Calculated properties

Bi1 S3 Sc1 (P2₁/m) | HSE06 with spin–orbit coupling | undoped carriers of each sign (600 K) 1.3e+14 per cm³
DyOsB4 (Pbam), 189Os Mössbauer spectrum | r²SCAN | quadrupole coupling (Os) 4.95 mm/s | field gradient Vzz (Os) 6.95 ×10²¹ V/m² | field gradient's asymmetry (Os) 0.50
O8 Rh1 Sr4 Ta1 (Cmmm), W_Ta defect, at the defect's most favorable μ limit | r²SCAN with HSE06 band edges | formation energy with Fermi level at valence band top (charge +1) -0.94 eV | formation energy with Fermi level at valence band top (charge 0) 1.64 eV | formation energy with Fermi level at valence band top (charge -1) 4.66 eV | formation energy with Fermi level at valence band top (charge -3) 11.93 eV
Pd1 Pt1 Sb2 (P3̄m1) | r²SCAN | field gradient Vzz (Pt) -3.68 ×10²¹ V/m² | field gradient's asymmetry (Pt) 0.00
Cu2 Ni1 Pd9 (P4/mmm) | r²SCAN | net magnetic moment 0.00 μB/atom
Ag1 Cl6 Cs2 Yb1 (Fm3̄m) | r²SCAN+rVV10 | mean Bader basin volume (Cs) 37.5 Å³ | mean Bader basin volume (Ag) 18.0 Å³ | mean Bader basin volume (Yb) 13.6 Å³ | mean Bader basin volume (Cl) 30.9 Å³
Fe2 Pt2 Rh1 (C2/m) | r²SCAN with spin–orbit coupling | magnetic anisotropy constant 0.11 MJ/m³ | magnetic anisotropy energy 0.024 meV per magnetic atom
Ba6 P1 Rh2 (C2/m) | r²SCAN+rVV10 | spin polarisation at Fermi level 16 %
Fe3 Ge2 In1 (P6/mmm) | r²SCAN with spin–orbit coupling | magnetic anisotropy constant -0.68 MJ/m³ | magnetic anisotropy energy -0.13 meV per magnetic atom
Ag1 Cr1 Ir1 O6 (P3̄1c) | r²SCAN | field gradient's asymmetry (Ag) 0.43 | field gradient's asymmetry (Cr) 0.34
MoCr5Rh6 (P2/m) | r²SCAN | energy above hull 27 meV/atom
Ir1 Rh1 Si4 Y2 (Amm2), 193Ir Mössbauer spectrum | r²SCAN | quadrupole splitting (Ir) 0.60 mm/s | field gradient Vzz (Ir) 3.89 ×10²¹ V/m² | field gradient's asymmetry (Ir) 0.18